{"compound": "CH3CCH adsorbed on Al/Cu-terminated θ-CuAl2(101)", "method": "detailed balance with unit sticking on optB88-vdW//rev-vdW-DF2", "remark": "the same calculation in rev-vdW-DF2 missed its lab check on binding energies", "common logarithm of the desorption rate coefficient k_des in s⁻¹ at 200 °C": -2.8, "common logarithm of the desorption rate coefficient k_des in s⁻¹ at 300 °C": 0.7, "common logarithm of the desorption rate coefficient k_des in s⁻¹ at 400 °C": 3.1}
{"compound": "an As vacancy near the interface of pseudomorphic In0.5Al0.5As on In0.5Ga0.5As(001)", "system": "8.1 Å into the In0.5Al0.5As from interface 2, at a site bonded to 2 Al + 2 In", "method": "HSE06", "remark": "one site in one model; this method missed its lab check", "effective U for charge state 0 [eV]": -0.18}
{"compound": "amorphous indium zinc oxide with an atomic In:Zn ratio of 5:1", "system": "O atom (neighbours Zn at 1.99 Å (which has 4 O), In at 2.09 Å (6 O), In at 2.18 Å (5 O), In at 2.41 Å (6 O); 2.6 Å from the defect) at interstitial H (charge -1; as H on metal; nearest metals In at 1.9 Å, In at 2.0 Å, In at 2.9 Å, In at 3.1 Å and In at 3.3 Å)", "method": "HSE06 on r2SCAN geometries", "remark": "such values missed their lab check; a learned potential made the glass; usually not the lowest form at this charge; includes a lasting rearrangement of the glass", "¹⁷O quadrupole coupling constant (C_Q) [MHz]": -4.53, "electric field gradient asymmetry parameter": 0.66}
{"compound": "MgZnO2, Pmc2₁ phase, with 6.25% of Mg replaced by Ga (1.3 × 10^21 cm^-3)", "system": "non-SOC calculation, ordered alloy host at its undoped r2SCAN lattice constants, periodic neutral impurity array", "method": "HSE06 on r2SCAN geometries", "remark": "not checked against measurements", "free-electron density normalized to the dopant density (n/N_dop)": 1, "calculated forbidden energy gap of the dopant-free host [eV]": 3.844}
{"compound": "theta-aluminum(III) oxide", "system": "Ga_Al–H_i pair, charge +1, C1 symmetry, local vibrational mode: the 3rd highest of 3, a bend or wag of H across its bonds to O and O", "method": "r2SCAN", "harmonic frequency shift on replacing the defect's hydrogen with deuterium [cm⁻¹]": -386.3, "harmonic H/D frequency ratio with the defect's H replaced by D": 1.372}
{"compound": "the reaction N(CH3)2* → CH3NCH2* + H* on Al-terminated Ni2Al3(10-11)", "method": "RPBE//rev-vdW-DF2", "remark": "not checked against measurements", "ΔE of reaction with adsorbates at infinite separation [eV]": -0.09}
{"compound": "ordered Mg0.25Zn0.75Se", "space_group": "P-43m, no. 215", "system": "Nb_Zn defect, chemically ordered alloy", "method": "HSE06", "nearest-neighbour distance d_NN of Nb (neighbour: Se), charge +3 [Å]": 2.41, "displacement of Nb from the lattice site in charge state +3 [Å]": 0.02, "nearest-neighbour distance d_NN of Nb (neighbour: Se), charge +2 [Å]": 2.47, "displacement of Nb from the lattice site in charge state +2 [Å]": 0.02, "nearest-neighbour distance d_NN of Nb (neighbour: Se), charge +1 [Å]": 2.54, "displacement of Nb from the lattice site in charge state +1 [Å]": 0.01}
{"compound": "a-InGaZnO (In:Ga:Zn = 10:1:1)", "system": "Ga atom (neighbours O at 1.92, 1.95, 1.99 and 2.00 Å; H at 1.63 Å; nearest metal In at 3.23 Å; 1.63 Å from the defect) at interstitial H (charge -1; as H on metal; nearest metals Ga at 1.6 Å, In at 2.9 Å, In at 3.1 Å, Zn at 3.2 Å and In at 3.3 Å)", "method": "HSE06 on r2SCAN geometries", "remark": "such values missed their lab check; a learned potential made the glass; the structure isn't a minimum in HSE06; usually not the lowest form at this charge", "nuclear quadrupole coupling constant C_Q of ⁷¹Ga [MHz]": -21.4, "electric field gradient asymmetry parameter": 0.46}
{"compound": "N2H4* → NH2NH* + H* on Ru(0001) at a MeCp precoverage of 1.9 nm⁻²", "system": "lateral cell area: 1.59 nm²", "method": "rev-vdW-DF2", "breaking N-H bond distance at the TS [Å]": 1.50, "abs(ν_imag) at the TS, rigid slab [cm⁻¹]": 1233, "net QTAIM charge on the adsorbate in the transition state [e]": -0.24, "ΔZPE‡ (forward) [eV]": -0.26}
{"compound": "Si3N4/Al0.25Ga0.75N (polar faces)", "system": "added Se atom (bonded to 2 Si at 2.27 to 2.29 Å and 1 Al at 2.38 Å; 1.4 Å into the amorphous Si3N4 from the interface at the metal face (0001) of Al0.25Ga0.75N) at an N dangling bond (backed by two Si and one Al) with Se in place of the N (charge 0; 1.4 Å into the amorphous Si3N4 from the interface at the metal face (0001) of Al0.25Ga0.75N) in a stack", "method": "r2SCAN ΔSCF on HSE06 geometries", "remark": "atoms' shifts narrowly missed their lab check; one small model of the interface", "Se 3d binding energy relative to gas-phase H2Se (solid referenced to the Al0.25Ga0.75N valence band maximum, gas to the vacuum level) [eV]": -9.48}
{"compound": "product complex of the gas-phase protolysis TaCp(CO)4 + N2H4 → Ta(NH2NH)(CO)4 + CpH", "system": "calculated as a singlet", "method": "r2SCAN-D4//ωB97X-D3(BJ)", "remark": "not checked against measurements", "relative enthalpy at 298 K (vs. separated reactants) [kJ/mol]": 79.8}
{"compound": "a-SiO2 with F at an areal density of 4.1 × 10¹⁴ cm⁻²", "system": "etch step (*O)3SiF + CH3F(g) → (*O)2SiF2 + *OCH3 (CH3F breaking the Si-O back bond), attack on the 1.61 Å bond of the Si with pre-reaction bonds to F (1.56 Å) and O (1.61, 1.62, 1.64 Å), in a cell of 1.45 nm²", "method": "rev-vdW-DF2//r2SCAN+rVV10", "remark": "not checked against measurements; one patch of a glass that a learned potential made; one site of one small amorphous model; the surface is metastable, as it has a lower form", "adsorption energy ΔE_ads of the unreacted species (more negative = more strongly bound) [eV]": -0.31, "reaction energy E_rxn of product formation at the best site located, referenced to infinitely separated reactants [eV]": -1.34}
{"compound": "amorphous phase of La2Si2O7", "system": "reaction Si-O + H2 → Si-H + H-O of one molecule with one Si-O bond, for cleavage of one typical Si–O bond of length 1.61 Å, Si center bound to 4 O, departing O bound to 1 Si and 2 La, angles at O of 95° and 139° to the bond", "method": "transition-state theory on r2SCAN+rVV10", "remark": "not checked against measurements; a learned potential made the glass; other bonds change too; the search is unsure in glasses with a metal; includes the molecule's move from another atom, where it may react more easily; the attacked bond doesn't fully break; no tunnelling or back reaction", "decadic logarithm of the rate coefficient in s⁻¹ for a molecule in the site neighbouring the bond at 400 °C": -4.1, "decadic logarithm of the rate coefficient in s⁻¹ for a molecule in the site neighbouring the bond at 900 °C": 3.0}
{"compound": "amorphous gallium zinc oxide with an atomic Ga:Zn ratio of 2:1", "system": "O atom (neighbours Ga at 1.88 Å (which has 4 O), Ga at 1.88 Å (4 O), Ga at 2.03 Å (5 O); 3.34 Å from the defect) at an O vacancy (charge 0; the missing O was bonded to 2 Ga and 2 Zn; nearest metals Zn at 2.1 Å, Ga at 2.2 Å, Ga at 2.2 Å, Zn at 2.3 Å and Ga at 3.5 Å), convolved with a 1 eV broadening function, energies calibrated on the observed peak of ZnO", "method": "r2SCAN with a full core hole", "remark": "such values missed their lab check; a learned potential made the glass", "E_onset (O K-edge, σ = 0.25 Mb) [eV]": 532.39, "normalized first moment of the O K-edge XAS spectrum over 528–548 eV [eV]": 538.68, "photon energy of the 1st of 2 absorption maxima at the oxygen K edge [eV]": 534.1, "O K-edge absorption peak energy (2nd of 2 peaks) [eV]": 539.9}
{"compound": "(K,Ta)-substituted perovskite BaTiO3 with 1 K_Ba and 1 Ta_Ti in a 8-f.u. cell", "system": "single SQS, zero stress, space group Cm, pseudocubic a ≤ b ≤ c", "method": "PBEsol", "remark": "the same calculation in r2SCAN+rVV10 missed its lab check; the cell is polar, so this may be a frozen ferroelectric's response", "soft phonon frequency for polarization along a [cm⁻¹]": 164, "soft-mode frequency (E ∥ b) [cm⁻¹]": 164, "wavenumber of the soft transverse optical phonon polarised along c [cm⁻¹]": 169, "soft-mode fraction of the ionic dielectric constant along a": 0.19, "relative contribution of the soft mode to the lattice dielectric constant along b": 0.19, "proportion of the ionic dielectric response along c arising from the soft phonon": 0.11}
{"compound": "amorphous gallium zinc oxide with an atomic Ga:Zn ratio of 1:1", "system": "Ga atom (neighbours O at 1.81, 1.89 and 1.89 Å; H at 1.83 Å; nearest metal Ga at 2.54 Å; 1.55 Å from the defect) at an O vacancy holding one H (charge 0; as H on metal; the missing O was bonded to 3 Ga; nearest metals Ga at 1.6 Å, Ga at 2.0 Å, Ga at 2.1 Å, Zn at 3.2 Å and Zn at 3.3 Å)", "method": "LAK on r2SCAN geometries", "remark": "a learned potential made the glass; it may ionize in a larger cell; this form is never the stable one in HSE06", "s-orbital spin population in the atom's PAW sphere [electrons]": 0.042, "atomic p spin population (PAW sphere) [electrons]": 0.050, "d-projected spin population within the atomic PAW sphere [electrons]": 0.019}